DFT results

At the GGA-PBEsol level, the (100) surface of CuInS2 (space group Pnma) (12.8 Å film) shows an E_surf of 0.42 J m⁻².
At the HSE level, a Pd4Au2Cu5(100) slab (space group C2/m, no. 12) (12.8 Å slab) (remark: doubtful: it includes the strain energy of another functional's geometry) shows an E_surf of 1.47 J m⁻².